Simulation summary

| Compound | Space group | System | Theory | Result |
|---|---|---|---|---|
| loellingite FeAs2 | - | - | Boltzmann transport at a constant relaxation time (r2SCAN's bands fitted to HSE06's, with spin-orbit coupling) | maximum n-type power factor at 600 K (τ = 10 fs) 35.9 μW/(cm K²); doping-optimised n-type power factor along the most favourable axis at 600 K for a 10 fs scattering time 53.8 μW/(cm K²); peak thermoelectric power factor (PF) for holes at 600 K with a constant relaxation time of 10 fs 53.9 μW/(cm K²); p-type PF_max (best axis, 600 K, τ = 10 fs) 72.0 μW/(cm K²); electron transport effective mass at 600 K and a carrier density of 10²¹ cm⁻³ 1.14 m_0; thermopower at 600 K for electron doping of 10²¹ cm⁻³ within the constant scattering time approximation -120 μV/K |
| LaSb | P-6m2, #187 | - | Boltzmann transport at a constant relaxation time (r2SCAN's bands fitted to HSE06's, with spin-orbit coupling) | maximum n-type power factor at 600 K (τ = 10 fs) 34.3 μW/(cm K²); doping-optimised n-type power factor along the most favourable axis at 600 K for a 10 fs scattering time 56.0 μW/(cm K²); Seebeck coefficient S at 600 K and zero doping 13 μV/K; electron m*_cond at n = 10²⁰ cm⁻³ and 600 K 0.23 m_0; thermopower at 600 K for electron doping of 10²⁰ cm⁻³ within the constant scattering time approximation -121 μV/K; hole conductivity effective mass m*c (p = 10²⁰ cm⁻³, T = 600 K) 0.16 m_0 |
| CdSrO2 | Pnma, #62 | - | Boltzmann transport at a constant relaxation time (r2SCAN's bands fitted to HSE06's, with spin-orbit coupling) | maximum n-type power factor at 600 K (τ = 10 fs) 6.2 μW/(cm K²); doping-optimised n-type power factor along the most favourable axis at 600 K for a 10 fs scattering time 6.6 μW/(cm K²); peak thermoelectric power factor (PF) for holes at 600 K with a constant relaxation time of 10 fs 44.0 μW/(cm K²); p-type PF_max (best axis, 600 K, τ = 10 fs) 117.8 μW/(cm K²); hole conductivity effective mass at p = 10²¹ cm⁻³ and 600 K 1.57 m_0; thermopower at 600 K for hole doping of 10²¹ cm⁻³ within the constant scattering time approximation 156 μV/K |
| Cu2CdSiS4 | Pc | - | Boltzmann transport at a constant relaxation time (r2SCAN's bands fitted to HSE06's, with spin-orbit coupling) | maximum n-type power factor at 600 K (τ = 10 fs) 5.3 μW/(cm K²); doping-optimised n-type power factor along the most favourable axis at 600 K for a 10 fs scattering time 5.7 μW/(cm K²); peak thermoelectric power factor (PF) for holes at 600 K with a constant relaxation time of 10 fs 25.5 μW/(cm K²); p-type PF_max (best axis, 600 K, τ = 10 fs) 38.0 μW/(cm K²); hole conductivity effective mass at p = 10²¹ cm⁻³ and 600 K 2.30 m_0; thermopower at 600 K for hole doping of 10²¹ cm⁻³ within the constant scattering time approximation 144 μV/K |
| Ca2FePdH6 | P-3m1 | - | Boltzmann transport at a constant relaxation time (r2SCAN's bands fitted to HSE06's, with spin-orbit coupling) | maximum n-type power factor at 600 K (τ = 10 fs) 31.4 μW/(cm K²); doping-optimised n-type power factor along the most favourable axis at 600 K for a 10 fs scattering time 35.3 μW/(cm K²); peak thermoelectric power factor (PF) for holes at 600 K with a constant relaxation time of 10 fs 22.1 μW/(cm K²); p-type PF_max (best axis, 600 K, τ = 10 fs) 25.5 μW/(cm K²); electron transport effective mass at 600 K and a carrier density of 10²¹ cm⁻³ 0.79 m_0; thermopower at 600 K for electron doping of 10²¹ cm⁻³ within the constant scattering time approximation -86 μV/K |
| YAs | P-6m2, #187 | - | Boltzmann transport at a constant relaxation time (r2SCAN's bands fitted to HSE06's, with spin-orbit coupling) | maximum n-type power factor at 600 K (τ = 10 fs) 37.3 μW/(cm K²); doping-optimised n-type power factor along the most favourable axis at 600 K for a 10 fs scattering time 30.9 μW/(cm K²); Seebeck coefficient S at 600 K and zero doping 16 μV/K; electron m*_cond at n = 10²⁰ cm⁻³ and 600 K 0.15 m_0; thermopower at 600 K for electron doping of 10²⁰ cm⁻³ within the constant scattering time approximation -113 μV/K; hole conductivity effective mass m*c (p = 10²⁰ cm⁻³, T = 600 K) 0.10 m_0 |
| LiZn2AlS4 | I-4 | temperature: 600, bands: hse06, doping: 21 | Boltzmann transport at a constant relaxation time (r2SCAN's bands fitted to HSE06's, with spin-orbit coupling) | maximum n-type power factor at 600 K (τ = 10 fs) 6.7 μW/(cm K²); doping-optimised n-type power factor along the most favourable axis at 600 K for a 10 fs scattering time 6.9 μW/(cm K²); n-type PF_best/PF_worst at 600 K and the optimal doping for the best axis 1.0; thermopower at 600 K for hole doping of 10²¹ cm⁻³ within the constant scattering time approximation 162 μV/K; hole conductivity effective mass at p = 10²¹ cm⁻³ and 600 K 1.25 m_0; Fermi surface complexity factor at a hole concentration of 10²¹ cm⁻³ and 600 K 4.5 |
| Ni3Co2Ti4ScLi3Ge5 | C2, #5 | - | Boltzmann transport at a constant relaxation time (r2SCAN's bands fitted to HSE06's, with spin-orbit coupling) | maximum n-type power factor at 600 K (τ = 10 fs) 18.9 μW/(cm K²); doping-optimised n-type power factor along the most favourable axis at 600 K for a 10 fs scattering time 35.5 μW/(cm K²); peak thermoelectric power factor (PF) for holes at 600 K with a constant relaxation time of 10 fs 52.8 μW/(cm K²); p-type PF_max (best axis, 600 K, τ = 10 fs) 57.3 μW/(cm K²); electron transport effective mass at 600 K and a carrier density of 10²¹ cm⁻³ 2.01 m_0; thermopower at 600 K for electron doping of 10²¹ cm⁻³ within the constant scattering time approximation -111 μV/K |